Calculated properties

* HfTiCu [I4mm], uniaxial [100] strain of -3%: GGA-PBEsol volume per atom 16.3 A^3/atom